Calculated properties

Within rev-vdW-DF2, the C(C)CCHCHCHCH ring adsorbed on Ru(10$\bar{1}$5) is found to have a net Bader charge on the adsorbate of -1.12 e, a work function change on adsorption (one adsorbate per 1.35 nm²) of -0.45 eV and a highest harmonic wavenumber of the adsorbate of 3092 cm-1. Within r2SCAN+rVV10, CH$_4$ on α-quartz SiO$_2$(0001) with 9.7 geminal silanols per nm² (coverage 0.70 per nm², intact) is found to have a net Bader charge on the adsorbate of 0.00 e and a vacuum level shift on adsorption of -0.05 eV. MoCpCl adsorbed on Mo(110) was studied in rev-vdW-DF2, where its net Bader charge on the adsorbate equals -1.47 e, its work function change on adsorption (one adsorbate per 1.12 nm²) equals -0.63 eV and its highest harmonic wavenumber of the adsorbate equals 3069 cm-1.